Q: What does r2SCAN give for P at the S position in zinc-blende ZnS (F-43m) (ground-state structure at each charge state q) (remark: not checked against measurements)?
A: The Ω_rel at q = 0 is 1.5 Å^3, the formation energy sensitivity to equibiaxial tensile strain in the (001) plane for the defect with charge 0, ∂E_form/∂ε is -6 meV/%, the strain derivative of the defect formation energy for uniaxial stress along [110] (tensile strain positive), charge state 0, minimum over defect orientations is -3 meV/% and the dE_f/dε for uniaxial stress ∥ [110] (ε > 0 in tension, q = 0, max. over orientations) is -3 meV/%.

Q: What does r2SCAN give for Ni at the B position in cubic boron nitride (ground-state structure at each charge state q) (remark: not checked against measurements)?
A: The Ω_rel at q = 0 is 8.6 Å^3, the formation energy sensitivity to equibiaxial tensile strain in the (001) plane for the defect with charge 0, ∂E_form/∂ε is -329 meV/% and the ∂E_form/∂ε for [110] uniaxial loading with free lateral relaxation, tensile strain positive, charge 0 is -166 meV/%.

Q: What does PBEsol give for substitutional P in molybdenum (remark: this method missed its lab check)?
A: The relaxation volume is -4.5 Å^3, the formation energy sensitivity to equibiaxial tensile strain in the (110) plane, ∂E_form/∂ε is 85 meV/% and the strain derivative of the defect formation energy under uniaxial tension along [100] is 38 meV/%.

Q: What does r2SCAN give for substitutional Sn in cubic niobium metal (Im-3m)?
A: The point-defect relaxation volume from a 216-site supercell calculation is 2.9 Å^3, the d_min(defect–Nb) is 2.94 Å and the Bader charge on the Sn point-defect atom is -0.93 e.

Q: What does DD-r2SCAN give for a pair made of Mg at the Al position and an interstitial H atom in alpha-aluminum oxide (ground-state structure at each charge state q) (remark: not checked against measurements)?
A: The Ω_rel at q = 0 is 6.1 Å^3, the formation energy sensitivity to equibiaxial tensile strain in the (001) plane for the defect with charge 0, ∂E_form/∂ε is -167 meV/%, the strain derivative of the defect formation energy for uniaxial stress along [100] (tensile strain positive), charge state 0, minimum over defect orientations is -93 meV/% and the dE_f/dε for uniaxial stress ∥ [100] (ε > 0 in tension, q = 0, max. over orientations) is -38 meV/%.

Q: What does DD-r2SCAN give for a pair made of Si at the Hf position and Si at the Hf position in orthorhombic hafnia (Pca21) (ground-state structure at each charge state q) (remark: not checked against measurements)?
A: The charge-state -2 relaxation volume, Fermi level pinned to the valence band edge is 10.0 Å^3, the relaxation volume ΔV_rel of the -2 charge state, Fermi energy at the conduction band edge is 6.3 Å^3, the change in formation energy per unit tensile biaxial strain in the (001) plane for charge state -2 with the Fermi level at the valence band maximum is -216 meV/% and the strain derivative of the defect formation energy under uniaxial tension along [100], charge state -2, Fermi level at the VBM is -74 meV/%.

Q: What does DD-r2SCAN give for Al on Sn's site next to F on O's site in rutile SnO2 (P42/mnm) (in its lowest form at each charge) (remark: not checked against measurements)?
A: The Ω_rel at q = 0 is -6.7 Å^3, the formation energy sensitivity to equibiaxial tensile strain in the (001) plane for the defect with charge 0, ∂E_form/∂ε is 78 meV/% and the ∂E_form/∂ε for [100] uniaxial loading with free lateral relaxation, tensile strain positive, charge 0 is 16 meV/%.

Q: What does HSE06 give for Sn on Ga's site next to a vacancy of O in InGaZnO4 (P2/m) (with its cations ordered, in its lowest form at each charge) (remark: not checked against measurements)?
A: The charge-state +1 relaxation volume, Fermi level pinned to the valence band edge is 4.7 Å^3, the relaxation volume ΔV_rel of the +1 charge state, Fermi energy at the conduction band edge is 8.4 Å^3, the change in formation energy per unit tensile biaxial strain in the (001) plane for charge state +1 with the Fermi level at the valence band maximum is 115 meV/% and the strain derivative of the defect formation energy under uniaxial tension along [100], charge state +1, Fermi level at the VBM is 34 meV/%.

Task: estimate the r2SCAN result for Al on Ni's site in MnP-type NiSi (Pnma) (remark: not checked against measurements).
Answer: relaxation volume 7.4 Å^3, formation energy sensitivity to equibiaxial tensile strain in the (001) plane, ∂E_form/∂ε -123 meV/% and strain derivative of the defect formation energy under uniaxial tension along [100] -4 meV/%

Q: What does RPBE give for Mo at the Sc position in L12 scandium trialuminide (remark: not checked against measurements)?
A: The relaxation volume is -10.6 Å^3, the formation energy sensitivity to equibiaxial tensile strain in the (001) plane, ∂E_form/∂ε is 86 meV/% and the strain derivative of the defect formation energy under uniaxial tension along [100] is 35 meV/%.

Q: What does r2SCAN give for the bound H–vacancy pair, with the vacancy on the Al site, in cubic trinickel aluminide (Pm-3m) (H coordinated to 5 Ni, one Ni atom shifted from its own site onto the Al sublattice) (remark: run without spin, though r2SCAN would give the crystal moments; rough, from a coarse k-mesh)?
A: The relaxation volume is -2.7 Å^3.

Task: estimate the HSE06 result for substitutional Ti in diamond (carbon) (ground-state structure at each charge state q).
Answer: Ω_rel at q = 0 11.1 Å^3, formation energy sensitivity to equibiaxial tensile strain in the (001) plane for the defect with charge 0, ∂E_form/∂ε -573 meV/%, strain derivative of the defect formation energy for uniaxial stress along [110] (tensile strain positive), charge state 0, minimum over defect orientations -389 meV/% and dE_f/dε for uniaxial stress ∥ [110] (ε > 0 in tension, q = 0, max. over orientations) -178 meV/%

Task: estimate the RPBE result for Ga at the Si position in C54 titanium disilicide (remark: not checked against measurements).
Answer: relaxation volume 4.1 Å^3, formation energy sensitivity to equibiaxial tensile strain in the (001) plane, ∂E_form/∂ε -49 meV/% and strain derivative of the defect formation energy under uniaxial tension along [100] -24 meV/%

Q: What does HSE06 give for Cr on Si's site in 3C-SiC (F-43m) (in its lowest form at each charge) (remark: not checked against measurements)?
A: The charge-state +1 relaxation volume, Fermi level pinned to the valence band edge is 0.9 Å^3, the relaxation volume ΔV_rel of the +1 charge state, Fermi energy at the conduction band edge is 0.5 Å^3, the biaxial strain coefficient of the defect formation energy ((001) plane, tensile positive), lowest value over all orientations, charge state +1, Fermi energy at the valence-band edge is -27 meV/%, the upper bound over defect orientations of the formation energy change per unit tensile biaxial strain in the (001) plane, charge +1, Fermi level at VBM is 0 meV/%, the strain derivative of the defect formation energy for uniaxial stress along [110] (tensile strain positive), charge state +1, EF at the VBM, minimum over defect orientations is -14 meV/% and the maximum strain derivative of the defect formation energy over orientations, uniaxial tension along [110], charge state +1, Fermi level at the VBM is 0 meV/%.

Task: estimate the r2SCAN result for substitutional Co in tungsten (remark: the same calculation in PBEsol missed its lab check).
Answer: relaxation volume -3.4 Å^3, formation energy sensitivity to equibiaxial tensile strain in the (110) plane, ∂E_form/∂ε 81 meV/% and strain derivative of the defect formation energy under uniaxial tension along [100] 32 meV/%

Task: estimate the r2SCAN result for Al on Hf's site in HfZrO4 (Pc) (an ordered alloy, in its lowest form at each charge) (remark: not checked against measurements).
Answer: charge-state -1 relaxation volume, Fermi level pinned to the valence band edge -2.1 Å^3, relaxation volume ΔV_rel of the -1 charge state, Fermi energy at the conduction band edge -4.2 Å^3, change in formation energy per unit tensile biaxial strain in the (001) plane for charge state -1 with the Fermi level at the valence band maximum 43 meV/% and strain derivative of the defect formation energy under uniaxial tension along [100], charge state -1, Fermi level at the VBM 1 meV/%